| Crystal | System | Method | Remark | Valence band edge referenced to the upper vacuum level [eV] | Conduction band edge with respect to the vacuum level above the slab [eV] |
|---|---|---|---|---|---|
| 5-layer stack of WSe2 in AbA BcB AbA BcB CbC stacking | stacking listed bottom to top, anions in uppercase | optB86b-vdW | not checked against measurements | -5.071 | -3.988 |